Simulation summary

crystal & space group & method & result \\
\hline
KMnCl3 & Pnma & PBEsol+DMFT at 600 K, paramagnetic & maximum root-mean-square z component of the instantaneous local moment in DMFT 4.87 μB; max. long-lived local moment m_z (DMFT, PM phase) 4.9 μB; PM-phase electronic gap within DMFT 4.6 eV \\
Bi2CuO4Br & C2/m, monoclinic & r2SCAN+rVV10 & cell volume per atom 16 Å³/atom \\
Li4MnOCl4 & P-3m1, trigonal & DFT-r2SCAN & formation enthalpy -1.9 eV per atom \\
Sr4Mn4O11 & Cm, monoclinic & r2SCAN+U & formation enthalpy -2.5 eV per atom \\